Computed values

compound & system & theory & transition-state interatomic distance of the Co–N bond made in the reaction [Å] & TS bond length of the Co–C bond that is cleaved [Å] & lower bound on the imaginary vibrational wavenumber of the transition state [1/cm] \\
\hline
β-Si3N4(0001) with 6.0 NH2 and 6.0 NH per nm² & reaction Co(CO)3(NO) → Co(CO)2(NO)* + CO (neutral ligand's displacement), 1.50 nm² cell & r2SCAN+rVV10 & 2.17 & 2.37 & 178 \\